We ran r2SCAN+U+rVV10 on Cu2O(SeO4) [C2/c, No. 15] and found that its maximal altermagnetic spin-splitting energy is 0.38 eV, its average altermagnetic spin splitting is 0.076 eV and its E(lowest non-altermagnetic order) − E(lowest altermagnetic order) is 0.1 meV per magnetic atom.
We ran DFT-r2SCAN on PtSi3 [I4mm, No. 107] and found that its V/N is 19.4 Å3/atom.
When Au2VSb [C2/m, No. 12] is calculated with r2SCAN+rVV10, the total magnetic moment per atom is 0.00 Bohr magnetons per atom.
We ran r2SCAN+rVV10 on ZnInHfN3 [P21, No. 4] and found that its V/N is 14.0 Å3/atom.
When CaIr2O5 [Pnnm, No. 58] (compare: mixture) is calculated with RPBE, the RPBE band gap is 0.00 eV.
When Mn4AlF15 [C2/c] is calculated with r2SCAN+U, the total magnetic moment per atom is 0.80 Bohr magnetons per atom.
When V2Ni3Si [P63/mmc, No. 194] is calculated with DFT-r2SCAN, the calculated E_gap is 0.00 eV.
When the (001) surface of Cu3In2Ga3P2S6 [P-4m2] is calculated with r2SCAN+rVV10, the specific surface energy is 0.49 J m⁻².
We ran r2SCAN+rVV10 on SrGe2 [P-3m1] and found that its crystal density is 5.16 g/cc, its energy relative to the most stable decomposition products is -51 meV per atom, its cohesive energy of the solid is 3.95 eV/atom and its electronic DOS g(EF) is 0.10 per eV per atom.
When La2SnO4 [P21, No. 4] is calculated with r2SCAN+rVV10, the calculated E_gap is 2.91 eV.
We ran DFT-r2SCAN on the (021) surface of NbNiSi [Cmcm, No. 63] and found that its specific surface energy is 2.71 J m⁻².
We ran r2SCAN+rVV10 on Rb10MnGa9O20(OH)4 [P1, No. 1] and found that its G is 19 GPa and its Young's modulus E is 49 GPa.